First-principles data

We ran PBEsol+SOC on Pt3Cu3Al2 (R-3m) and found that its calculated band gap is 0.00 eV.
We ran HSE06 on ZrSiO4 (zirconium silicate) (F-43m) and found that its calculated band gap is 6.42 eV. As measured, ZrSiO4 (amorphous) has a band gap of 6.0 eV.
When MgSe (F-43m) (on the lattice of MgS) is calculated with GW (G₀W₀@PBE), the calculated band gap is 4.69 eV. In the lab, unstrained MgSe (zinc blende, F-43m) shows a band gap of 4.05 eV (300 K).
We ran LDA on Ag1 In2 Li1 Se4 (I-4) and found that its calculated band gap is 0.73 eV.